Simulation summary

At the TASK level, MgPbZn2Se2S2 [Cm] shows a hole mass (harmonic mean over directions) of 0.785 m_e.
At the SOGGA11 level, C4H5N3Se [P-1] shows a hole mass (harmonic mean over directions) of 4.516 m_e.
According to GFN1-xTB (tight binding), GaB3N4 [No. 44] (remark: doubtful: it relaxed to a cell whose proportions differ from the given one's by over 8%) has a hole mass (harmonic mean over directions) of 1.594 m_e.
According to r2SCAN meta-GGA, n = 3 Ruddlesden–Popper Sr4Ti3O10 has a hole mass (harmonic mean over directions) of 1.456 m_e.
At the DFT (PBEsol) level, Al7PAs6 [No. 160] ((0001) in-plane biaxial strain of +1%) shows a hole mass (harmonic mean over directions) of 0.267 m_e, an energy relative to the unstrained cell of 2.186 meV/atom and a mean in-plane stress, positive in tension of 1.575 GPa.
According to DFT (PBEsol), Ga2BN3 [No. 44] (5 GPa) has a hole mass (harmonic mean over directions) of 0.501 m_e.
According to DFT-LDA, AuTlCl4 [C2/m] (on the lattice of AuTlBr4) (remark: doubtful) has a hole mass (harmonic mean over directions) of 2.093 m_e.
According to r2SCAN meta-GGA, RbBaHgBi [No. 216] has a hole mass (harmonic mean over directions) of 0.406 m_e.
At the DFT (PBEsol) level, LiCdInSe3 [No. 8] ((010) in-plane biaxial strain of +3%) (remark: doubtful) shows a hole mass (harmonic mean over directions) of 0.371 m_e.
At the WC level, Cd2Pb4Se3S3 [P1] (remark: doubtful) shows a hole mass (harmonic mean over directions) of 0.330 m_e.
According to GLLB-SC, Pb2Ti4O9F2 [C2/m] (+2% biaxial strain in the (010) plane, other dimensions held) has a hole mass (harmonic mean over directions) of 2.857 m_e.
At the TM level, RbKSc2S4 [P-6m2] shows a hole mass (harmonic mean over directions) of 0.599 m_e.